- ZnTiO3 (No. 33), under biaxial strain of +3% in the (001) plane, other dimensions fixed: PET-OMat-S+D3(BJ) (machine-learned potential) lowest zone-center optical phonon frequency (negative if imaginary) 63.67 cm⁻¹
- Sr2ZrPbO6 (No. 25): SevenNet-l3i5 (machine-learned potential) (remark: without LO-TO splitting) highest phonon wavenumber at q = 0 (without LO–TO splitting) 674 cm⁻¹
- TiSiC2 (No. 160): DFT-PBEsol (remark: doubtful) conduction-band effective mass 0.77 mₑ
- Zr2TaMoC4 (No. 12), (100) biaxial strain, ε = +1.5%: PET-OMat-S (machine-learned potential) cell volume per atom 12.0 Å³/atom
- Ga3AlB2N6 (No. 8), external pressure of 5 GPa: DFT-r2SCAN cell volume per atom 9.1 Å³/atom
- BiNbC2 (No. 186): r2SCAN+D3(BJ)-ATM mh* (harmonic average over directions) 0.457 mₑ
- ordered Mg0.5Zn0.5O (No. 156): SevenNet-l3i5 (machine-learned potential) cell volume per atom 12.3 Å³/atom
- Tl6AsSbO6 (No. 8), external pressure of 1 GPa: DFT-PBE longest O bond length in the first coordination shell 1.993 angstrom, relative change in volume ΔV/V0 -4.479 %
- MnI2, freestanding sheet, same cell size and shape as MgI2: MACE-MPA-0 (machine-learned potential) (remark: without LO-TO splitting) highest phonon wavenumber at q = 0 (without LO–TO splitting) 185 cm⁻¹
- TaWS4 (Cm), +2.4% uniaxial strain along [100]: DFT-PBE (remark: doubtful: the average over energy may be far from the value at the Fermi level itself, and can even change the other way) N(E) within ~0.4 eV of EF 0.316 states/eV per atom
- GeSb2S4, sheet: DFT-HSE06 (remark: doubtful: the step to a band edge, which was taken from another method's bands, may not hold here) calculated bandgap energy 0.43 eV
- Li2SbNbO6 (No. 148), +1% strain applied along the [11-20] axis: DFT-r2SCAN (remark: doubtful) mh* (harmonic average over directions) 2.139 mₑ
- PtSn4 (No. 68): DFT-PBEsol formation energy per atom -0.33 eV atom⁻¹
- Cd5HgS6 (No. 8): DFT-PBEsol shortest Cd nearest-neighbour distance 2.524 angstrom, longest Cd bond length in the first coordination shell 2.528 angstrom
- CoCuAl2 (No. 187): DFT-PBE N(E) within ~0.2 eV of EF 0.479 states/eV per atom, DOS spin polarization near EF -8.17 %, max. atomic spin moment ms 0.776 Bohr magnetons, ħω_p (directional average) 5.314 eV, ħω_p,ab 4.420 eV, intraband plasma frequency ωp (E ∥ c) 6.755 eV
- ZrMoSe2Te2 (No. 8), +2% strain applied along the [001] axis: DFT-PBEsol N(E) within ~0.2 eV of EF 0.571 states/eV per atom
- Sr2TiMnO6 (No. 123): DFT-PBEsol (remark: not the ground state) net magnetization 0.30 μ_B/atom
- SrCaRu2O6 (No. 44), -0.75% strain applied along the [100] axis: DFT-PBEsol net magnetization 0.36 μ_B/atom
- RbCuAlN2 (No. 115), (001) biaxial strain, ε = +0.5%: PET-OMat-S (machine-learned potential) elastic strain energy 0.386 meV atom⁻¹, average in-plane normal stress (+ tensile, − compressive) 0.722 GPa
- hexagonal Li3P (P63/mmc), +3% biaxial strain in the (0001) plane: DFT-PBEsol (remark: without LO-TO splitting) highest phonon wavenumber at q = 0 (without LO–TO splitting) 487 cm⁻¹
- Sr3HfZrO7 (No. 107): DFT-PBEsol calculated Eg (direct) 3.443 eV
- SnSSe, freestanding sheet: HSE06@PBE (remark: doubtful) E_vac − E_CBM 5.25 eV
- ordered Hf0.2Zr0.8O2 (No. 87), under biaxial strain of +1.5% in the (001) plane, other dimensions fixed: DFT-PBEsol calculated Eg (direct) 3.435 eV
- InPO4 (No. 62), -2.4% strain applied along the [010] axis: DFT-r2SCAN longest In bond length in the first coordination shell 2.268 angstrom, mean ε_trans 0.623 %